a single W adatom on Ta(110) with Mo in a quarter of its top layer; r2SCAN+rVV10 (remark: the added element's arrangement is assumed); energy change when the adatom swaps with a surface atom -0.496 eV
isolated Mo adatom on Al(111) with 25% Ga in the top layer; r2SCAN+rVV10 (remark: the adatom is metastable, as it's lower once it enters or rearranges the surface; functionals disagree on its spin; the added element's arrangement is assumed); energy change when the adatom swaps with a surface atom -2.632 eV